Computed values

orthorhombic Pd₃ZnO₆ [Cmmm, No. 65], -1.5% strain along [010], no Poisson relaxation / HSE / ⟨d_NN⟩: 1.978 angstrom / minimum distance from O to its nearest neighbors: 1.935 angstrom / distance from O to its farthest first-shell neighbor: 2.148 angstrom
monoclinic MoPt₃S₈ [C2/m, No. 12] / DFT-LDA / theoretical E_gap: 0.00 eV
hexagonal CaMgOS [P6₃mc, No. 186] / GGA-PBEsol / hole eff. mass (directional harmonic avg.): 0.692 m_e / G_VRH: 36.10 GPa / Hill-averaged Young's modulus: 92.89 GPa / C11: 120.8 GPa / C12: 49.25 GPa
trigonal MnTaNb [P3m1, No. 156] / MACE-MPA-0 (machine-learned potential) / bulk modulus B_0: 188 GPa
orthorhombic WRuCoAl [Pmmm, No. 47] / GGA-PBEsol / total magnetic moment per atom: 0.41 Bohr magnetons per atom
Mg2GeSiO6 [Cc], +1.2% uniaxial strain along [001] / r²SCAN / lattice parameter a: 9.511 angstrom / unit cell dimension b: 8.860 angstrom / lattice parameter c: 5.136 angstrom / crystallographic density D_x: 3.856 g cm⁻³ / ⟨d_NN⟩: 1.748 angstrom / minimum distance from Mg to its nearest neighbors: 2.001 angstrom
orthorhombic Sr₂Cu₂O₅ [Pbam, No. 55], under uniaxial strain of -1% in the [001] direction / r²SCAN / distance from O to its farthest first-shell neighbor: 2.094 angstrom / mean transverse normal strain: 0.366 %
orthorhombic Ru₃Ni₅ [Cmmm, No. 65] / TM (remark: doubtful: it includes the strain energy of another functional's geometry) / ΔE_f: 0.15 eV/atom